DFT results

Crystal, Case, Theory, Remark, Lower limit of log10 of the uptake rate on H-terminated Ge over that on SiO2 (400 °C), Lower limit of log10 of the uptake rate on H-terminated Ge over that on SiO2 (500 °C), Lower limit of log10 of the uptake rate on H-terminated Ge over that on SiO2 (600 °C), Upper limit of log10 of the uptake rate on H-terminated Ge over that on SiO2 (400 °C), Upper limit of log10 of the uptake rate on H-terminated Ge over that on SiO2 (500 °C), Upper limit of log10 of the uptake rate on H-terminated Ge over that on SiO2 (600 °C)
Ge(100)-(2×1) with H-Ge-Ge-H dimers versus OH-terminated amorphous SiO2 (4.1 groups/nm²), "initial uptake of (tert-butyl)phosphine with no inhibitor, precursor supplied at 10 Pa", transition-state theory on rev-vdW-DF2//r2SCAN+rVV10 (no better than guessing on published processes), "this method missed its lab check on sticking probabilities; first steps on ideal surfaces, not a film's selectivity; one patch of a glass that a learned potential made; the limits are for a further step that takes 1 s or no time; the slab has a lower form; this approach missed its lab check on selectivity; uptake on SiO2 may be too low", 3.1, 2.8, 2.6, 10.1, 8.9, 8.0